DFT results

Task: estimate the DFT (LDA) result for calcium- and silicon-codoped wurtzite GaN, with 8.33% and 8.33% of cation sites occupied, respectively (stress-free, Ga₄₀Ca₄Si₄N₄₈ SQS supercell, one configuration) (remark: the same calculation in r2SCAN+rVV10 missed its lab check).
Answer: ε∞ (E ⊥ c) 5.68 and extraordinary component of the high-frequency dielectric tensor, E ∥ c 5.86

Q: What does DFT (LDA) give for La-doped wurtzite Al₀.₈₃Sc₀.₁₇N with La on 12.5% of cation sites (stress-free, Al₃₄Sc₈La₆N₄₈ SQS supercell, one configuration) (remark: the same calculation in r2SCAN+rVV10 missed its lab check)?
A: The ε∞ (E ⊥ c) is 5.78 and the extraordinary component of the high-frequency dielectric tensor, E ∥ c is 5.96.